First-principles data

| Compound | Space group | Case | Theory | Calculated smallest direct gap [eV] |
|---|---|---|---|---|
| Cd4S2SeTe | #160 | - | r2SCAN0 | 1.666 |
| BaO3 | #41 | at 2.5 GPa | DFT (PBEsol) | 2.555 |
| ZnBeS2 | #115 | -3% biaxial strain in the (001) plane | hybrid DFT (HSE06) | 4.315 |
| AlSiS | #166 | - | DD-PBE0 | 2.251 |